DFT results

Q: What does r²SCAN give for Bi_C in 3C-silicon carbide (charge +1)?
A: The distance from Bi to Si (the 4 nearest Si) is 2.35 Å and the stretching force constant between Bi and Si (the 4 nearest Si) is 17.4 eV/Å².